- ZrN (P6₃/mmc), neutral missing N atom: r²SCAN change of the net moment by a vacancy 0.00 μB
- Nd₃Ru₂B₂N₃ (I4/mmm), neutral missing N atom: r²SCAN (remark: 4f moments left out) change of the net moment by a vacancy 0.98 μB
- CuMg₄O₅ (I4/mmm), neutral missing O atom: r²SCAN change of the net moment by a vacancy -1.99 μB
- ordered Cd₀.₂₅Zn₀.₇₅S (P4̄3m), neutral missing Zn atom: r²SCAN change of the net moment by a vacancy 1.54 μB
- ordered Zr₀.₅Ti₀.₅N (P4/mmm), neutral missing N atom: r²SCAN change of the net moment by a vacancy 0.00 μB
- Lu₂MnZrO₆ (P2₁/c), neutral missing O atom: r²SCAN+U change of the net moment by a vacancy 0.00 μB
- NaInO₂ (R3̄m), neutral missing O atom: r²SCAN change of the net moment by a vacancy 0.00 μB
- Bi2CuO4 (P4/ncc), neutral O vacancy: r²SCAN+rVV10 change of the net moment by a vacancy 0.00 μB
- ordered In₀.₅Ga₁.₅O₃ (Cm), neutral missing O atom: r²SCAN change of the net moment by a vacancy 0.00 μB
- BiCuPtS2 (Cmc21), neutral S vacancy: r²SCAN change of the net moment by a vacancy 0.00 μB
- Cu₃InO₆ (Cmmm), neutral missing O atom: r²SCAN change of the net moment by a vacancy 0.00 μB
- VMo₂O₆ (P4₂/mnm), neutral missing vanadium atom: r²SCAN+U change of the net moment by a vacancy -5 μB
- Ag₂MgGeO₄ (Pc), neutral missing O atom: r²SCAN change of the net moment by a vacancy 0.00 μB
- monoclinic Sr₂SiO₄, neutral missing Si atom: r²SCAN change of the net moment by a vacancy 0.00 μB
- Li₄CuAgGe₂ (I4̄2d), neutral missing Cu atom: r²SCAN+rVV10 change of the net moment by a vacancy 0.00 μB
- Ag2BeGeS4 (I-4), neutral S vacancy: r²SCAN change of the net moment by a vacancy 0.00 μB
- freieslebenite AgPbSbS₃, neutral missing S atom: r²SCAN change of the net moment by a vacancy 0.00 μB
- MnFeGa (Pnma), neutral missing Mn atom: r²SCAN change of the net moment by a vacancy -3.51 μB
- Mg2ZnO3 (Immm), neutral O vacancy: r²SCAN change of the net moment by a vacancy 0.00 μB
- BaBi₂O₆ (P3̄1m), neutral missing Bi atom: r²SCAN change of the net moment by a vacancy 1 μB
- Ba₂Ag₂Te₃ (C2/m), neutral missing Ag atom: r²SCAN change of the net moment by a vacancy 0.00 μB
- LiMn₃O₆ (I4₁/amd), neutral missing O atom: r²SCAN change of the net moment by a vacancy 0.00 μB
- ScBO3 (C2/c), neutral O vacancy: r²SCAN change of the net moment by a vacancy 0.00 μB
- Hg2ZnS3 (Cmc21), neutral Zn vacancy: r²SCAN change of the net moment by a vacancy 0.00 μB